DFT results

LiNdP4O12 (C2/c, #15)
functional: r2SCAN
distance to the next valence band: 0.00 eV

Na3Er(PO4)2 (C2/m, #12)
functional: r2SCAN
distance to the next valence band: 0.09 eV

CeTaO4Br (C2/m, #12)
functional: r2SCAN
distance to the next valence band: 0.56 eV

(NO)(BrF4) (I4cm, #108)
functional: r²SCAN+rVV10
distance to the next valence band: 0.00 eV

C3H6KNO5 (P21/c, #14)
functional: r²SCAN+rVV10
distance to the next valence band: 0.00 eV

Rb5SiAs3 (Pnma, #62)
functional: r²SCAN+rVV10
distance to the next valence band: 0.00 eV

Zn3(HPO4)(SeO3)2·H2O (P-1, #2)
functional: r2SCAN
distance to the next valence band: 0.09 eV

DyCuOSe (P4/nmm)
functional: r2SCAN
distance to the next valence band: 0.00 eV

C12H36Br8N6O2Pd3 (P-1, #2)
functional: r²SCAN+rVV10
distance to the next valence band: 0.01 eV

Sr3AlSb3 (Pnma, #62)
functional: r²SCAN+rVV10
distance to the next valence band: 0.03 eV

C15H14F2N2O (P21212, #18)
functional: r²SCAN+rVV10
distance to the next valence band: 0.00 eV

antifluorite K2O
functional: r2SCAN
distance to the next valence band: 0.00 eV

C18H20O8P2Pb (C2, #5)
functional: r²SCAN+rVV10
distance to the next valence band: 0.00 eV

K2CaP4O12 (I-4, #82)
functional: r2SCAN
distance to the next valence band: 0.01 eV

AgBeF3 (C2/c, #15)
functional: r2SCAN
distance to the next valence band: 0.00 eV

Cs2PdH2 (Pnnm, #58)
functional: r²SCAN+rVV10
distance to the next valence band: 0.02 eV

Ba2CuReO6 (R-3m, #166)
functional: r2SCAN
distance to the next valence band: 0.00 eV

BaSrCdBiAs (Cmc21, #36)
functional: r²SCAN+rVV10
distance to the next valence band: 0.15 eV

Na2S2O5 (P21/c, #14)
functional: r2SCAN
distance to the next valence band: 0.00 eV

K2Mg3F8 (C2/m, #12)
functional: r2SCAN
distance to the next valence band: 0.00 eV

delafossite YCuO2 (R-3m, #166)
functional: r2SCAN
distance to the next valence band: 0.18 eV

MgTa2Rh3Sb3 (Cc)
functional: r2SCAN
distance to the next valence band: 0.09 eV

Rb(UO2)2(C2O4)2(OH)·2H2O (P21/m, #11)
functional: r²SCAN+U
distance to the next valence band: 0.00 eV

Li2Ca2BiSb (P-6m2, #187)
functional: r²SCAN+rVV10
distance to the next valence band: 0.38 eV